Calculated properties

compound	system	method	remark	Mg 2p3/2 binding energy (referenced to the vacuum level of the adsorbate-free surface, calibrated to one measured line) [eV]
bare (100) face of MgO	surface Mg atom (bonded to 5 O, and to N of the adsorbate; 0.1 Å above the adsorbate-free surface's top heavy atom) beside intact adsorbed SiH3(NMe2), areal coverage of 0.71 per square nanometer	PBEsol ΔSCF on r2SCAN+rVV10 geometries	its lab check passed, but had no case like this; its calibration, in a metal, may not carry over	53.62